First-principles data

With HISS, we obtain for Zn_Hf near the a-HfO2/a-InGaZn4O7 interface (5.9 Å from interface 1 in a-HfO2, coordinated by 6 O) (remark: one site in one model; a metastable level in HSE06; includes a wider rearrangement of the stack; involves a charge at which the stack's own anions bond to each other; not converged with the cell's size; the same calculation in HSE06 missed its lab check) a (0/-1) charge transition level above the a-InGaZn4O7 VBM of 2.61 eV.